| Crystal | Space group | System | Functional | Remark | Result |
|---|---|---|---|---|---|
| elementary step SiH3N(CH3)2* → SiH2N(CH3)2* + H* on tetragonal WSi2(112) (Si termination) with CO pre-adsorbed at 9.6 per nm² | - | 1.24 nm² cell | rev-vdW-DF2 | this method missed its lab check on clean surfaces' barriers; the surface itself rearranges; the layer rearranges into a lower form than its reference; an adsorbed state may be short-lived; the layer has a lower arrangement that the search missed; the barrier may be far too high, as the path may not begin at the reactant's lowest pose; the saddle has no imaginary mode on a rigid slab; counts from the reactant's rearranged layer; the search may have missed a lower arrangement of the layer; may include a further rebuilding of the surface; the layer is metastable | activation barrier from the adsorbed reactant 0.64 eV |
| reaction Ru(C2H5)Cp(CO)2* → RuCp(CO)2* + C2H5* on Ru(10-15) precovered with 8.9 CO per nm² | - | 1.69 nm² cell | RPBE//rev-vdW-DF2 | the barrier may be far too high, as the path may not begin at the reactant's lowest pose; it binds differently on the clean surface | energy of the transition state less that on the clean surface, both relative to the gas 2.59 eV |
| amorphous multicomponent oxide with In, Ga and Zn cations in a mole ratio of 3:2:1 | - | O atom (of a hydroxyl; neighbours Ga at 2.04 Å (which has 5 O), In at 2.22 Å (6 O), In at 2.41 Å (6 O); H at 0.972 Å; 0.97 Å from the defect) at interstitial H (charge +1; as a hydroxyl; nearest metals Ga at 2.5 Å, In at 2.6 Å, In at 2.8 Å, In at 3.1 Å and In at 3.3 Å) | r2SCAN ΔSCF | a learned potential made the glass; without the cell's charged background, about 0.2 eV higher per unit of positive charge | core-level O 1s binding-energy shift (relative to its element's mean in the defect-free film) 1.80 eV |
| amorphous Hf2Si2O5N2 | - | reaction Hf-O + HBr → Hf-Br + H-O of one molecule with one Hf-O bond, at one 2.01 Å bond picked for a low transition state, with the attacked Hf bonded to 5 O and 1 N, and the leaving O to 1 Si and 2 Hf at angles of 94° and 162° to the bond | r2SCAN on r2SCAN+rVV10 geometries | the same calculation in r2SCAN+rVV10 missed its lab check on reaction energies; a learned potential made the glass; other bonds change too; the search is unsure in glasses with a metal; the molecule falls apart with no barrier | reaction energy (from the free gas and the empty glass, negative if favourable) 0.56 eV |
| bare tetragonal SrTiO3(001), SrO-ended | - | etch step CF4(g) → CF3 (on 1 O and 1 Sr) + F (on 4 Sr and 1 Ti), with the surface's Ti-O, Sr-O and Sr-O parted (CF4 breaking its C-F bond), 1.21 nm² cell | RPBE//r2SCAN+rVV10 | not checked against measurements | activation barrier (from the adsorbed state) 1.79 eV; transition-state energy (relative to the separated reactants) 1.88 eV; reverse barrier 4.81 eV; overall barrier (largest rise from any state to a later one) 1.88 eV |
| AlN(10-10), with one NH2 on each top Al and one H on each top N, after replacing 1.1 NH2 per nm² by Br | - | 0.93 nm² cell | rev-vdW-DF2//r2SCAN+rVV10 | - | shift of the vacuum level from the unmodified surface (against the potential deep in the slab) 0.48 eV |
| antipolar o-phase of Hf0.5Zr0.5O2 with space group P 2_1/b 2_1/c 2_1/a (Pbca) | - | clamped to the polar phase's (101) plane at -1% biaxial strain, in its own lowest orientation, one quasi-random Hf16Zr16O64 cell | LDA | not checked against measurements | energy relative to the polar Pca21 film -19.8 meV per formula unit |
| a-In-Ga-O (cation ratio In:Ga = 1:2) | - | H atom (neighbours Ga at 1.52 Å (which has 3 O); nearest O at 2.35 and 2.57 Å) at an O vacancy holding one H (charge -1; as H on metal; the missing O was bonded to 3 Ga; nearest metals Ga at 2.0 Å, Ga at 2.0 Å, Ga at 2.6 Å, In at 3.2 Å and Ga at 3.3 Å) | LAK on r2SCAN geometries | such values missed their lab check, which had only other elements; a learned potential made the glass; metals trap two of the electrons, and in HSE06 such forms are almost never as stable as charge +1 | quadrupole coupling C_Q of ²H 0.090 MHz; field-gradient asymmetry η 0.07 |
| amorphous multicomponent oxide with In, Ga and Zn cations in a mole ratio of 3:1:1 | - | O atom (bonded to 3 In; 2.90 Å from the defect) (the lower in coupling of 2 such) at interstitial H (charge -1; as H on metal; nearest metals In at 1.8 Å, In at 2.2 Å, In at 2.8 Å, Ga at 3.6 Å and In at 3.6 Å) | r²SCAN | such values missed their lab check; a learned potential made the glass; the structure isn't a minimum in HSE06; usually not the lowest form at this charge; includes a lasting rearrangement of the glass | quadrupole coupling C_Q of ¹⁷O 4.34 MHz; field-gradient asymmetry η 0.42 |
| fluorinated m-HfO2(001) with 7.6 bridging F/nm² | - | C atom (bonded to 3 H and Si; one of 3 alike) of intact adsorbed SiMe3Cl, coverage 0.95 per nm² | HSE06 ΔSCF on r2SCAN+rVV10 geometries | not checked against measurements; one of several forms of this termination; the surface is metastable, as it has a lower form; at best metastable, as a reacted form is lower | core-level C 1s binding-energy shift (relative to C bonded to 3 H and Si in gaseous SiMe3Cl) -0.16 eV |
| a-InGaZnO4, bare surface | - | band of the rock of CH3 bonded to Al (mixed with the Al-C stretch of CH3 bonded to Al; the 3rd highest in wavenumber of 4 such; one mode per cell) at the reacting site before the step AlMe2* → AlMe* + Me* (earlier: AlMe3 monomer dissociates at its bond to Me), 1.2 nm² cell | r2SCAN+rVV10 | not checked against measurements; one small patch, and a learned potential made the glass | infrared intensity (per cell, field normal to the surface) 1.2 km/mol |
| bare wurtzite ZnO(10-10) | - | ordered monolayer of the carboxylic acid C8H8O2 (R-COOH → RCOO* + H*, R = benzyl, H* on a surface anion), 2.39 molecules per nm², 2 per cell | r2SCAN+rVV10 on rev-vdW-DF2 geometries | this kind of calculation missed its lab check; such changes were mostly too negative | change in work function on coating (the step in the vacuum level, with no band bending) -1.12 eV |
| clean (10-10) facet of GaN | - | ordered monolayer of the phosphonic acid C11H25O4P (R-PO(OH)2 → RPO3H* + H*, R = 11-hydroxyundecyl, H* on a surface anion) | optB88-vdW on rev-vdW-DF2 geometries | this kind of calculation missed its lab check; at one density or more, protons moved, so the layer isn't quite the equation's product | packing density with the lowest energy per molecule (out of 2.43, 3.04 and 4.06) 3.04 molecules/nm² |
| a Ga vacancy near the interface of SiO2 on the polar faces of GaN | - | 6.0 Å into the GaN from interface 1, the Ga face, (0001), of GaN against SiO2, at a site bonded to 4 N | HSE | one site in one model; the defect moves or rebonds away from this site; not converged with the cell's size; an unsure charge correction; this method missed its lab check | effective correlation energy U (charge +3) 0.93 eV; effective correlation energy U (charge +2) -0.16 eV |
| CoAl | Pm-3m | in shear on (123) along [11-1], other stresses relaxed | r²SCAN | run without spin, though a magnetic state lies lower at the highest stress | strain energy (at 21% shear strain) 173.0 meV/atom; strain energy (at 24.5% shear strain) 221.7 meV/atom; strain energy (at 26.2% shear strain) 245.9 meV/atom; strain energy (at 28% shear strain) 269.2 meV/atom |
| α-cristobalite SiO2(101) with 4.9 single silanols per nm² | - | band of the O-H stretch of OH bonded to Si (one mode per cell) at the reacting site before the step O-Ru(C5H5)* + HCOOH → O-Ru(O2CH)* + CpH (earlier: RuCp2 binds at O-H and loses Cp as CpH), 1.6 nm² cell | r2SCAN+rVV10 | such values missed their lab check in r2SCAN+rVV10 | harmonic wavenumber 3775 cm-1; anharmonic wavenumber (Morse estimate) 3585 cm-1; harmonic wavenumber with D in place of H 2749 cm-1 |
| clean (0001) surface of cobalt | - | recoil ejection of Co from the surface, kick along the outward normal to the Co atom, which has 9 Co-Co bonds to the surface and is outermost, 0.63 nm² cell at 0 K | r²SCAN | - | mean length of its Co-Co bonds to the surface (before the kick) 2.44 Å; Bader charge of the kicked Co (before the kick) -0.02 e; mean Bader charge of the Co bonded to it (before the kick) -0.01 e |
| interstitial F in amorphous In-Ga-Zn oxide (In:Ga:Zn = 1:1:4) | - | at a site where it rests at charge -1 as a fluoride ion, with F bonded to Zn at 2.12 Å, In at 2.20 Å, In at 2.45 Å, Fermi level at the conduction band minimum, against ½F2 | HSE | a learned potential made the glass; not checked against measurements; one site in one model | formation energy (charge -1) -3.53 eV |
| Ni (nickel) | Fm-3m | type-B ledge (close-packed, with a triangular microfacet as its riser) on the (111)-oriented surface, unreconstructed, one layer high, from the vicinal (331) surface with terraces 5.0 Å wide | GGA-PBEsol | - | lowering of the step energy by relaxation (per period) 50 meV; number of missing neighbours per period (within 2.94 Å, beyond the terraces') 2; step period 2.45 Å; step height 2.00 Å |
| Au | Fm-3m | Be on Au's site at the coherent twin boundary on (111) | r2SCAN (VASP) | not checked against measurements; a lower structure may be missing | segregation energy (on the site nearest the fault plane, negative if bound) 0.009 eV; segregation energy (on the lowest site near the fault, negative if bound) 0.000 eV |
| ZrO2(-111) (monoclinic, clean surface) | - | N atom (bonded to 3 Si, and to Zr of the surface) of intact adsorbed trisilylamine, coverage 0.75 per nm² | r2SCAN ΔSCF on r2SCAN+rVV10 geometries | its lab check passed, but had no case like this; at best metastable, as a reacted form is lower | core-level N 1s binding energy (from the vacuum level of the adsorbate-free surface, calibrated to one measured line) 402.39 eV |
| 4H-SiC | P63mc | Mg on Si's site next to interstitial C, on the quasi-cubic site of Si, net spin 0 μB at charge 0 and 1 μB at charge -1 | r²SCAN | such values missed their lab check | relaxation energy (charge 0, from the geometry of charge -1) 0.69 eV; Huang Rhys factor (charge 0, from the geometry of charge -1) 12; effective phonon energy (charge 0, along the 0/-1 configuration coordinate) 52 meV; relaxation energy (charge -1, from the geometry of charge 0) 0.65 eV; Huang Rhys factor (charge -1, from the geometry of charge 0) 9.4; effective phonon energy (charge -1, along the 0/-1 configuration coordinate) 64 meV |
| a-In-Ga-O (cation ratio In:Ga = 2:1) | - | Ga atom (bonded to 5 O; 3.50 Å from the defect) at interstitial H (charge +1; as a hydroxyl; nearest metals In at 2.3 Å, In at 2.6 Å, In at 2.7 Å, In at 2.7 Å and Ga at 3.0 Å) | HSE06 on r2SCAN geometries | such values missed their lab check; a learned potential made the glass | quadrupole coupling C_Q of ⁷¹Ga 9.2 MHz |
| an extra La atom in amorphous Ta3N5 | - | charge +3, mean over cells | PBEsol on r2SCAN geometries | not checked against measurements; a learned potential made the glass; a lower path may be missing | barrier to migrate 10 Å from its lowest site 5.85 eV |